Computed values

We ran r²SCAN on LaRh2Cu4 (I4/mmm) and found that its formation energy from the elements is -0.20 eV/atom.

We ran r²SCAN on Ce₂AuP₃ (Pnma) and found that its formation energy from the elements is -1.23 eV/atom.

We ran r²SCAN+rVV10 on Pb₂TcBr₈ (C2/m) and found that its formation energy from the elements is -0.80 eV/atom.

We ran r²SCAN on Co₅MnSe₈ (F4̄3m) and found that its formation energy from the elements is -0.41 eV/atom.

When ordered Cd₀.₅Zn₀.₅O (I4̄2d) is calculated with r²SCAN, the formation energy from the elements is -1.39 eV/atom.

We ran r²SCAN on Hf₅TiIn₆ (Immm) and found that its formation energy from the elements is -0.26 eV/atom.

When Er7Ni2Te2 (Imm2) is calculated with r²SCAN, the formation energy from the elements is -0.76 eV/atom.

We ran r²SCAN on Cs₂CdFe(CN)₆ (Fm3̄m) and found that its formation energy from the elements is -0.19 eV/atom.

When MnCu6Ge2 (C2/m) is calculated with r²SCAN, the formation energy from the elements is 0.04 eV/atom.

When ZnV₄(PO₄)₆ (P1̄) is calculated with r²SCAN+U, the formation energy from the elements is -2.41 eV/atom.

We ran r²SCAN on YScAgAu (F4̄3m) and found that its formation energy from the elements is -0.58 eV/atom.

When Ba₂InBiP (P2₁/m) is calculated with r²SCAN+rVV10, the formation energy from the elements is -0.94 eV/atom.

We ran r²SCAN on Y₂AgAl₃ (Cm) and found that its formation energy from the elements is -0.50 eV/atom.

We ran r²SCAN on PdAsSe (P2₁/c) and found that its formation energy from the elements is -0.36 eV/atom.

We ran r²SCAN+U on NpZrO₃ (Pmc2₁) and found that its formation energy from the elements is -3.37 eV/atom.

We ran r²SCAN on Ba₃Sr₄Au₄ (Immm) and found that its formation energy from the elements is -0.57 eV/atom.